Simulation summary

compound & symmetry & theory & result \\
\hline
Fe11Si5 & Pm-3m & DFT (PBEsol) & 300 K current-weighted mean free path of conduction electrons 5.9 nm; current polarization (j$_{maj}$ − j$_{min}$)/(j$_{maj}$ + j$_{min}$) -22 % \\
β-AgGaO$_2$ & - & r2SCAN meta-GGA & mean Ag on-site force constant 51 N/m; mean Ga on-site force constant 358 N/m; mean O on-site force constant 226 N/m \\
Co$_3$TeO$_8$ & R-3m, #166 & r²SCAN+U+rVV10 & F$_{vib}$ including zero-point energy at 50 K 82 meV/atom; F$_{vib}$ including zero-point energy at 100 K 81 meV/atom; F$_{vib}$ including zero-point energy at 200 K 76 meV/atom; F$_{vib}$ including zero-point energy at 298 K 65 meV/atom; F$_{vib}$ including zero-point energy at 600 K -1 meV/atom; F$_{vib}$ including zero-point energy at 1000 K -143 meV/atom \\
CuSc$_5$S$_8$ & F-43m, #216 & r2SCAN meta-GGA & vibrational frequency with the highest IR intensity 238 cm⁻¹; intensity of the strongest infrared line 4887 km/mol; sum of IR intensities 8943 km/mol; max. polar LO freq. 406 cm⁻¹ \\